AlAs$_{3}$Ga$_{7}$N$_{5}$ [P3m1] by DFT-LDA (remark: doubtful: it includes the strain energy of another functional's geometry) -> formation enthalpy -0.37 eV per atom
ordered Mg$_{0.6}$Zn$_{0.4}$Se [C2/m] by MS0 -> harmonic average of the effective mass of holes over crystal directions 0.419 m0
Zr2CoSi2 [C2/m] by DFT (PBEsol) (remark: without LO-TO splitting) -> ω$_{max}$(Γ) 426 cm^-1
Rb2SrSn2Se4 [C2/m] by r2SCAN meta-GGA -> formation enthalpy -1.23 eV per atom